Compound, Symmetry, Case, Functional, Remark, Result
hexagonal La2O3, P-3m1, "Hf on La's site next to Zr on La's site, charge +2, on the O site with 4 La at 2.37 to 2.45 Å, atom: Zr with 5 O at 2.01 to 2.16 Å, part of the defect", r2SCAN ΔSCF, "such values missed their lab check, which had only other elements", ΔE_B(Zr 3d) relative to Zr_La (q = +1) -0.08 eV; initial-state contribution to the Zr 3d core-level shift relative to substitutional Zr on the La site in charge state +1 -0.19 eV; final-state contribution to the Zr 3d core-level shift relative to Zr on the La site in charge state +1 0.11 eV
reaction Ir(MeCp)(cod)* → Ir(cyclo[C(CH2)CHCHCHCH])(cod)* + H* on Ir(211) precovered with 7.7 NH per nm², -, "1.82 nm² cell, cod: 1,5-cyclooctadiene", RPBE//rev-vdW-DF2, -, "E_a,app (from the gas-phase reactant) 1.94 eV"